Computed values

[rev-vdW-DF2//r2SCAN+rVV10] hydroxyl-covered (-111) face of monoclinic-phase HfO2 with 2.3 singly coordinated and 2.3 bridging OH species per nm², reaction O-H* + Hf(NMe2)4 → O-Hf(NMe2)3* + HNMe2 (Hf(NMe2)4 = tetrakis(dimethylamido)hafnium) at a full inhibitor layer of (dimethylamino)trimethylsilane (bound by SiMe3(NMe2) + H* → SiC3H9* + C2H7N; 3.1 per nm²), less one molecule per cell,, 1.31 nm² periodic slab model (remark: not checked against measurements; a surface atom is drawn up, over an unknown barrier; other bonds change too; the reference layer relaxed to a lower form): reaction energy (from the separated reactants to the separated products) = -0.87 eV
[transition-state theory on optB88-vdW//r2SCAN+rVV10] bare tungsten(110), H2O adsorbed on a full inhibitor layer of benzenethiol (bound by PhSH → C6H5S* + ½ H2; 2.0 per nm²), in-plane cell area 1.48 nm², pressure of the gas 10 Pa (remark: r2SCAN+rVV10 missed its lab check on layers' densities and losses): log10 of the equilibrium fractional coverage by the intact molecule, ignoring reactions (250 °C) = -7.8
[r2SCAN+rVV10] bare Cu(111), reaction [C3H3N2]* + Ru(tmm)(CO)3 → [C3H3N2]Ru(tmm)(CO)2* + CO (Ru(tmm)(CO)3 = tricarbonyl(trimethylenemethane)ruthenium) at a full inhibitor layer of imidazole (bound by imidazole → C3H3N2* + ½ H2; 6.1 per nm²), less one molecule per cell,, 1.48 nm² cell (remark: not checked against measurements; a higher saddle may lie on the way; a spectator ligand has slipped on or left its metal; an unconfirmed saddle): transition-state energy (relative to the separated reactants) = 1.80 eV, activation barrier (from the adsorbed state) = 2.40 eV
[transition-state theory on r2SCAN+rVV10] clean (100)-oriented TiN surface, reaction [C7H5O2]* + Ru(tmm)(CO)3 → [C7H5O2]Ru(tmm)(CO)2* + CO (Ru(tmm)(CO)3 = tricarbonyl(trimethylenemethane)ruthenium) at a full inhibitor layer of benzoic acid (bound by PhCOOH → C7H5O2* + ½ H2; 5.6 per nm²), in-plane cell area 1.78 nm², pressure of the gas 10 Pa (remark: not checked against measurements; a structure isn't fully relaxed; from a constrained structure, not a true saddle; its electronic state is in doubt; other bonds change too; with estimated vibrations): log10 of the prefactor of the reaction from the adsorbed state in s⁻¹ (250 °C) = 11.3, log10 of the rate constant of the reaction from the adsorbed state in s⁻¹ (250 °C) = -140.3
[transition-state theory on optB88-vdW//r2SCAN+rVV10] a-SiO2 slab with 4.1 surface OH per nm², reaction AlH3(NMe3) → AlH3* + NMe3 (AlH3(NMe3) = trihydrido(trimethylamine)aluminium) at a full inhibitor layer of (dimethylamino)trimethylsilane (bound by SiMe3(NMe2) + H* → SiC3H9* + C2H7N; 2.8 per nm²), less one molecule per cell,, in-plane cell area 1.45 nm², pressure of the gas 10 Pa (remark: not checked against measurements; from a constrained structure, not a true saddle; one patch of a glass that a learned potential made; the products lie above the transition state; the slab has a lower form; with estimated vibrations): log10 of the net rate per site in s⁻¹, ignoring competing reactions (150 °C) = -0.6, log10 of the net rate per site in s⁻¹, ignoring competing reactions (250 °C) = 0.2, log10 of the net rate per site in s⁻¹, ignoring competing reactions (350 °C) = 0.8
[optB88-vdW//r2SCAN+rVV10] bare ruthenium(0001), reaction [C12H28NSi]* + HfCl4 → Cl* + [C12H28NSi]HfCl3* at a full inhibitor layer of (dimethylamino)dimethyl(octyl)silane (bound by SiMe2(nOct)(NMe2) → SiC12H28N* + ½ H2; 1.9 per nm²), 1.57 nm² periodic slab model (remark: not checked against measurements): reaction energy (from the separated reactants to the adsorbed products) = 0.09 eV